DFT results

| compound | symmetry | case | method | remark | quadrupole coupling eQVzz/h of ⁶⁹Ga [MHz] | net spin on the atom (in its Voronoi cell) [electrons] |
|---|---|---|---|---|---|---|
| wurtzite GaN | P63mc | Cu on Ga's site, charge +1, spin 3/2, about C3v symmetry, nucleus: Ga with 4 N at 1.93 to 1.98 Å, 3.2 Å from the atom with the most spin, mean of 3 alike | r²SCAN on HSE06 geometries | - | 11.1 | 0.001 |
| ZnGaInO<sub>4</sub> | P2/m | vacancy-Ga pair (VIn–GaZn), Ga and Zn ordered in rows, charge -1, spin 1/2, on the In site with 6 O at a mean 2.19 Å, about Cs symmetry, nucleus: Ga with 5 O at 1.85 to 2.17 Å, 4.63 Å from the atom with the most spin, mean of 2 alike | PBEsol on HSE06 geometries | - | -15.7 | 0.000 |
| beta-Ga2O3 | C2/m | Ge on Ga's site next to a vacancy of Ga, charge -1, spin 1/2, on the Ga site with 4 O at a mean 1.84 Å and the Ga site with 4 O at a mean 1.84 Å, about Cs symmetry, nucleus: Ga with 4 O at 1.84 Å, 4.23 Å from the atom with the most spin | PBEsol on HSE06 geometries | this charge is never the stable one | 17.5 | 0.003 |